First-principles data

PBEsol ΔSCF on r2SCAN+rVV10 geometries predicts that a surface Zr atom (bonded to 6 O, and to C of the adsorbate; 1.2 Å below the adsorbate-free surface's top heavy atom) beside intact adsorbed 1,3-dimethylimidazol-2-ylidene on hydroxylated monoclinic ZrO2(-111), with 4.5 bridging OH per nm² (coverage 0.75 per nm²) (remark: its lab check passed, but had no case like this; a bond of the surface opens; less sure for a transition metal in a compound) has a ΔBE(Zr 3d5/2) vs. the substrate peak of 0.10 eV.